film of cubic CdS (110) on monoclinic SrBi₂O₄ (100), lattice match 2 by r²SCAN+rVV10 => work of separation 0.324 J/m², shortest distance across 2.26 Å, interface dipole 1.22 eV
film of bcc Nb (100) on tetragonal SrWO₄ (001) by r²SCAN+rVV10 (remark: this method failed a lab check: work of separation) => work of separation 1.60 J/m²
film of tetragonal CdZnTe₂ (100) [zincblende (110)] on monoclinic SrBi₂O₄ (100), lattice match 2 by r²SCAN+rVV10 => work of separation 0.285 J/m², shortest distance across 2.25 Å, interface dipole 1.08 eV
film of orthorhombic Mo₂C (010) on cubic LaPd₃ (110) by r²SCAN+rVV10 => work of separation 3.46 J/m², shortest distance across 2.07 Å
film of D88 Ti₅Si₃ (101̄0) on columbite CaNb₂O₆ (010) by r²SCAN+rVV10 (remark: this method failed a lab check: work of separation) => work of separation 2.57 J/m²
film of orthorhombic TiSi (001) on orthorhombic LaOS (111) by r²SCAN+rVV10 (remark: this method failed a lab check: work of separation) => work of separation 1.58 J/m²
film of cubic SrN₂O₆ (110) on cubic ZnS (110), lattice match 2 by r²SCAN+rVV10 => work of separation 0.378 J/m², shortest distance across 2.16 Å, interface dipole -0.536 eV
film of fcc Pd (111) on monoclinic Ta₂O₅ (100) by r²SCAN+rVV10 (remark: this method failed a lab check: work of separation) => work of separation 1.24 J/m²